Computed values

When adsorption system of BiCl₃ on hydroxylated Al₂O₃(0001) (α phase), 15.3 bridging OH nm^-2 (0.73 intact molecules per nm²) is calculated with r2SCAN+rVV10, the adsorbate charge state from Bader charge analysis (net charge, electron gain negative) is -0.15 e and the vacuum level shift ΔE_vac due to adsorption is 1.90 eV.

We ran rev-vdW-DF2 on CCCCC adsorbed on the Ir(211) surface and found that its sum of net atomic Bader charges over the adsorbate is -0.76 e, its adsorbate-induced work function change, one adsorbate per 1.09 nm² is 0.00 eV and its top harmonic vibrational frequency of the adsorbed species is 1833 cm-1.

When WCl₆ on NH-terminated TiN(111), with 1 ML NH in the next-layer N sites (1.08 intact molecules per nm²) is calculated with r2SCAN+rVV10 (remark: an idealized termination), the adsorbate charge state from Bader charge analysis (net charge, electron gain negative) is -0.86 e, the change in work function on adsorption (ΔΦ) is 3.26 eV and the magnitude of the net Hirshfeld spin moment on the adsorbate is 0.99 μB.

We ran r2SCAN+rVV10 on 1,2,4-triazole adsorbed on 4H-SiC(0001), with one OH on each top Si atom (coverage 1.02 per nm², intact) (remark: an idealized termination) and found that its adsorbate charge state from Bader charge analysis (net charge, electron gain negative) is 0.03 e and its vacuum level shift ΔE_vac due to adsorption is 0.31 eV.

When HfCl₄ adsorbed on Br-terminated Si(100)-(2×1) with one Br per dimer atom (0.85 intact molecules per nm²) is calculated with r2SCAN+rVV10, the adsorbate charge state from Bader charge analysis (net charge, electron gain negative) is -0.01 e and the vacuum level shift ΔE_vac due to adsorption is 0.14 eV.

We ran rev-vdW-DF2 on cyclo[CCHCHCHCH] adsorbed on Al-terminated Al3Ta(110) and found that its sum of net atomic Bader charges over the adsorbate is -1.49 e, its adsorbate-induced work function change, one adsorbate per 1.4 nm² is 0.33 eV and its top harmonic vibrational frequency of the adsorbed species is 3123 cm-1.

When H₂O adsorbed on Rh(111) already carrying 9.9 CO adsorbates per square nanometre (A = 1.01 nm²) is calculated with rev-vdW-DF2, the sum of net atomic Bader charges over the adsorbate is 0.12 e, the ΔΦ_ads is -0.32 eV and the top harmonic vibrational frequency of the adsorbed species is 3557 cm-1.

We ran rev-vdW-DF2 on CH(ads) on F-precovered Ru(0001) with an F areal density of 7.9 × 10^14 cm⁻² (A = 1.02 nm²) and found that its sum of net atomic Bader charges over the adsorbate is -0.36 e, its ΔΦ_ads is -0.18 eV and its top harmonic vibrational frequency of the adsorbed species is 2955 cm-1.